First-principles data

## one Zn atom filling a single Mo vacancy 5.0 Å beneath the Si-terminated (112) facet of tetragonal-phase MoSi2
RPBE on rescaled rev-vdW-DF2 geometries results
remark: the same calculation in rev-vdW-DF2 missed its lab check on pure metals
substitutional energy of Zn at the Mo site (μ_Zn and μ_Mo from the pure solids): 3.34 eV